Computed values

r2SCAN+rVV10 gives neutral aluminum on the nickel site (6-fold site) in Ni-Cu-Al compound Ni₂CuAl₅ (space group R3m) (32-atom cell, chemical potentials of the pure elements) a defect formation enthalpy ΔHf of 1.15 eV. rVV10 gives a neutral Hf interstitial in VHf3TaS10 (space group P3m1) (45-atom cell, from the pure elements) a defect formation enthalpy ΔHf of -1.06 eV.